[DFT (r2SCAN)] monoclinic HfO2 (P21/c), S on O's site next to Y on Hf's site, in its lowest form at each charge (remark: not checked against measurements): lowest principal value of the elastic dipole (positive if it expands the crystal) (charge +3, Fermi level at the valence band top) = 16.5 eV, middle principal value of the elastic dipole (positive if it expands the crystal) (charge +3, Fermi level at the valence band top) = 21.6 eV, highest principal value of the elastic dipole (positive if it expands the crystal) (charge +3, Fermi level at the valence band top) = 31.2 eV
[DD-r2SCAN] C (Fd-3m), Pt on C's site, in its lowest form at each charge: lowest principal value of the elastic dipole (positive if it expands the crystal) (charge +1, Fermi level at the valence band top) = 36.1 eV, middle principal value of the elastic dipole (positive if it expands the crystal) (charge +1, Fermi level at the valence band top) = 36.1 eV, highest principal value of the elastic dipole (positive if it expands the crystal) (charge +1, Fermi level at the valence band top) = 49.6 eV